DFT results

Calculations on an O atom (bonded to 1 In, 1 Ga and 2 Zn; 3.35 Å from the defect) at an O vacancy holding one H (charge -1; as H on metal; the missing O was bonded to 1 In, 1 Ga and 1 Zn; nearest metals Ga at 1.8 Å, Zn at 2.1 Å, In at 2.6 Å, Zn at 2.7 Å and Zn at 3.3 Å) in amorphous InGaZnO4 (a-InGaZnO4) with r²SCAN (remark: such values missed their lab check; a learned potential made the glass; it may ionize in a larger cell; metals trap two of the electrons, and in HSE06 such forms are almost never as stable as charge +1; includes a lasting rearrangement of the glass) yield a ¹⁷O QCC (C_Q) of 2.21 MHz and a ηQ of 0.81.